| Crystal | System | Method | Remark | Bulk-to-segregation-site energy difference for the solute, substitutional in bulk WSi<sub>2</sub> as reference (negative = exothermic segregation) [eV] |
|---|---|---|---|---|
| WSi<sub>2</sub> (C11b), (114)[1-10] symmetric tilt GB, As on Si site | one solute per 0.82 nm² of GB, occupying the most loosely packed Si site | DFT-r2SCAN | not checked against measurements | -0.66 |